EAM (force field) gives CoAl3 (space group P-3m1) an elastic stiffness constant C44 of 67.77 GPa, a Voigt-Reuss-Hill Poisson ratio ν_VRH of 0.287, a polycrystalline longitudinal elastic wave velocity v_l of 6.382 km/s, a shear sound speed (polycrystalline) of 3.485 km/s and a θ_D from elastic constants of 479.0 K.

EAM (force field) gives tetragonal Ni4Pd (space group I4/m) an elastic stiffness constant C44 of 96.27 GPa, a Voigt-Reuss-Hill Poisson ratio ν_VRH of 0.328, a polycrystalline longitudinal elastic wave velocity v_l of 5.096 km/s, a shear sound speed (polycrystalline) of 2.581 km/s and a θ_D from elastic constants of 378.5 K.

PET-MAD-S 1.6 (machine-learned potential) gives Sc4Au3In (space group R-3m) an elastic stiffness constant C44 of 36.76 GPa, a Voigt-Reuss-Hill Poisson ratio ν_VRH of 0.318, a polycrystalline longitudinal elastic wave velocity v_l of 4.034 km/s, a shear sound speed (polycrystalline) of 2.084 km/s and a θ_D from elastic constants of 255.3 K.

MACE-MPA-0 (machine-learned potential) gives rhombohedral Cu2Ni3Ru2 (space group R-3m) an elastic stiffness constant C44 of 83.65 GPa, a Voigt-Reuss-Hill Poisson ratio ν_VRH of 0.300, a polycrystalline longitudinal elastic wave velocity v_l of 5.884 km/s, a shear sound speed (polycrystalline) of 3.147 km/s and a θ_D from elastic constants of 452.9 K.

MACE-MPA-0 (machine-learned potential) gives rhombohedral SnIn2MgO6 (space group R3) an elastic stiffness constant C44 of 65.87 GPa, a Voigt-Reuss-Hill Poisson ratio ν_VRH of 0.294, a polycrystalline longitudinal elastic wave velocity v_l of 6.112 km/s, a shear sound speed (polycrystalline) of 3.300 km/s and a θ_D from elastic constants of 474.5 K.

SevenNet-0 (machine-learned potential) gives hexagonal FeNb6As2 (space group P-62m) an elastic stiffness constant C44 of 22.26 GPa, a Voigt-Reuss-Hill Poisson ratio ν_VRH of 0.425, a polycrystalline longitudinal elastic wave velocity v_l of 4.989 km/s, a shear sound speed (polycrystalline) of 1.804 km/s and a θ_D from elastic constants of 238.9 K.

PET-OMat-S (machine-learned potential) predicts that hexagonal Cu3Mg2P (space group P6_3/mmc) has an elastic stiffness constant C44 of 40.23 GPa, a Voigt-Reuss-Hill Poisson ratio ν_VRH of 0.298, a polycrystalline longitudinal elastic wave velocity v_l of 5.429 km/s, a shear sound speed (polycrystalline) of 2.913 km/s and a θ_D from elastic constants of 399.2 K.

PET-MAD-S 1.6 (machine-learned potential) gives hexagonal Cu2MgBa (space group P6_3/mmc) an elastic stiffness constant C44 of 9.34 GPa, a Voigt-Reuss-Hill Poisson ratio ν_VRH of 0.346, a polycrystalline longitudinal elastic wave velocity v_l of 3.511 km/s, a shear sound speed (polycrystalline) of 1.705 km/s and a θ_D from elastic constants of 194.9 K.

DFT-r2SCAN predicts that trigonal SrSiBi2O8 (space group P-3) (remark: doubtful: the cell is unstable against strain in DFT) has an elastic stiffness constant C44 of 23.46 GPa, a Voigt-Reuss-Hill Poisson ratio ν_VRH of 0.368, a polycrystalline longitudinal elastic wave velocity v_l of 3.293 km/s, a shear sound speed (polycrystalline) of 1.505 km/s and a θ_D from elastic constants of 210.4 K.

EAM (force field) predicts that tetragonal Fe2TiZr (space group P4/mmm) has an elastic stiffness constant C44 of 88.08 GPa, a Voigt-Reuss-Hill Poisson ratio ν_VRH of 0.327, a polycrystalline longitudinal elastic wave velocity v_l of 5.504 km/s, a shear sound speed (polycrystalline) of 2.792 km/s and a θ_D from elastic constants of 379.7 K.

PET-OMat-S (machine-learned potential) gives tetragonal RuFe2Cr12 (space group I4/m) an elastic stiffness constant C44 of 100.8 GPa, a highest Γ-point phonon frequency of the simulation cell of 323.5 1/cm, a mixing enthalpy with respect to I4/m Cr4Ru and I4/m Cr4Fe of 1.914 meV/atom, a Voigt-Reuss-Hill Poisson ratio ν_VRH of 0.274, a polycrystalline longitudinal elastic wave velocity v_l of 6.539 km/s and a shear sound speed (polycrystalline) of 3.650 km/s.

MACE-MPA-0 (machine-learned potential) gives rhombohedral Sc2AsSe (space group R-3m) an elastic stiffness constant C44 of 63.68 GPa, a Voigt-Reuss-Hill Poisson ratio ν_VRH of 0.212, a polycrystalline longitudinal elastic wave velocity v_l of 5.336 km/s, a shear sound speed (polycrystalline) of 3.226 km/s and a θ_D from elastic constants of 387.0 K.